- IrInO4 in P21/c, (001) surface, 5.2 Å film: GGA-PBEsol γ_surf 1.38 J/m^2